Computed values

| formula | system | functional | bond length N-Ta (at the defect) [Å] | net spin moment [μB] |
|---|---|---|---|---|
| tetragonal rutile SnO$_2$ | (N$_{\mathrm{O}}$ + Ta$_{\mathrm{Sn}}$) complex, charge 0, Cs symmetry | r²SCAN | 1.895 | 0 |